First-principles data

* NiPd₆Sb(100) (P4/nmm): DFT (r2SCAN) surface energy γ 1.51 J m⁻²
* TiMn₃RuP₄ (C2/m): r2SCAN+rVV10 atomic volume 13.8 Å³ per atom
* Cs₄₀Na₁₀CrAg₉Bi₂₀ (P-1): DFT (r2SCAN) atomic volume 47.1 Å³ per atom
* ZrV2S5 (C2): r2SCAN+rVV10 atomic volume 19.2 Å³ per atom
* Nb₂VO₄ (Pbcn): r2SCAN+U ρ 6.21 g cm⁻³
* PdSi3 (P21/m): DFT (r2SCAN) ρ 4.39 g cm⁻³, ΔE vs. competing phases 58 meV per atom, crystal binding energy relative to isolated atoms 4.72 eV atom⁻¹, Fermi-level density of states 0.13 per eV per atom
* ScSi2O6 (C2/c): DFT (r2SCAN) atomic volume 12.0 Å³ per atom
* Ca₂OSe (P4/nmm): DFT (r2SCAN) magnetization M 0.00 μB/atom